First-principles data

We ran r²SCAN on monoclinic Ta-Fe-Ru compound Ta6FeRu (space group C2/m) (2/2 superlattice) and found that its mean distance from Ru to its 8 nearest neighbours is 2.768 Å and its mean distance from Fe to its 8 nearest neighbours is 2.748 Å.